Simulation summary

Formula  Space group  Functional  Mean interatomic distance between calcium and its 12 nearest neighbouring atoms [angstrom]
SrCaTiRuO₆  Pmmm  PBEsol  2.723